{"formula": "tetragonal Ga2ZnZr", "sg": "P4/mmm", "xc": "DFT-PBEsol", "lowest optical phonon at the zone centre (negative if imaginary) [cm⁻¹]": 122.8}